DFT results

ZnAl2Se3S in Cm; PBEsol+D3; mean electron effective mass: 0.24 m_e
ordered RbSe0.75S0.25 in P3m1; DFT (LDA); mean electron effective mass: 0.56 m_e